With HSE06 hybrid DFT, we obtain for Mg-site Au in magnesium oxide (MgO) in Fm3̄m (charge 0, spin 1/2, about D4h symmetry, nucleus: Mg with 6 O at 2.09 to 2.12 Å, 2.99 Å from the atom with the most spin, mean of 4 alike) a ²⁵Mg nuclear quadrupole coupling constant of 1.37 MHz, an asymmetry parameter of the electric-field-gradient (EFG) tensor of 0.03 and an atomic spin population (Voronoi partitioning) of -0.003 electrons.